Crystal & Case & Functional & Remark & ε(+1/0) − E_VBM, 4H-SiC [eV] & ε(0/-1) − E_VBM, 4H-SiC [eV] \\
\hline
an O vacancy near the interface of SiO2 on the polar faces of 4H-SiC & 0.7 Å into the amorphous SiO2 from interface 2, the C face, (000-1), of 4H-SiC against SiO2, at a site bonded to 1 C + 1 Si & r²SCAN & one site in one model; one charge is only metastable; the same calculation in HSE06 missed its lab check & -0.93 & 3.38 \\